Computed values

1. Ag2AlGaTe4 (space group P21): r2SCAN-L (remark: doubtful: it includes the strain energy of another functional's geometry) energy of mixing from AgGaTe2 and AgAlTe2 in the P21/c structure 1.070 meV/atom